First-principles data

| Formula | System | Theory | Remark | Bond length Cl-Si (to the surface) [Å] | Height above the adsorbate-free surface's top heavy atom [Å] |
|---|---|---|---|---|---|
| dimer-reconstructed Si$_{0.5}$Ge$_{0.5}$(100) bearing OH on Si and H on Ge in all dimers, in an alternating left-right pattern along the row | Cl atom (bonded to Si of the surface) of reacted ClF3 (split into Cl (on Si) and 3 × F (on Si)), coverage 0.82 per nm² | r2SCAN+rVV10 | one random arrangement of the alloy; other products may be lower | 2.04 | 1.6 |